{"compound": "VH₂(111) [Fm-3m] grown on Cu₂HgSiTe₄(001) [I-42m]", "method": "r2SCAN+rVV10", "remark": "this method failed a lab check: work of separation", "work of separation per unit area [J/m²]": 0.559}